Simulation summary

| formula | system | functional | remark | initial-state Al 2p BE with the defect minus that without it, for one atom 1.6 Å from the defect center [eV] | change in Al 2p binding energy on introducing the defect (initial-state model, single atom, lower in value of 2 kinds of site 1.7 Å from the defect centre) [eV] | defect-induced Al 2p core-level binding energy shift (initial-state approximation, single atom at 1.7 Å from the defect centre, higher-valued of 2 groups there) [eV] | initial-state O 1s BE with the defect minus that without it, for one atom 2.3 Å from the defect center [eV] | change in O 1s binding energy on introducing the defect (initial-state model, single atom, lower in value of 2 kinds of site 2.7 Å from the defect centre) [eV] | defect-induced O 1s core-level binding energy shift (initial-state approximation, single atom at 2.7 Å from the defect centre, higher-valued of 2 groups there) [eV] |
|---|---|---|---|---|---|---|---|---|---|
| amorphous Al2O3 on amorphous In3GaZn2O8 | O vacancy (charge 0; 1.2 Å into the amorphous Al2O3 from the interface; nearest its centre are Al at 1.6 Å, Al at 1.7 Å and Al at 1.7 Å) in a stack | PBEsol on HSE06 geometries | atoms' shifts narrowly missed their lab check; one small model of the interface | 0.09 | 0.31 | 0.47 | 0.80 | 0.04 | 0.10 |